GAM predicts that SnTiScN [P6<sub>3</sub>mc, No. 186] (remark: doubtful: it includes the strain energy of another functional's geometry) has an enthalpy of formation of -0.8 eV atom⁻¹.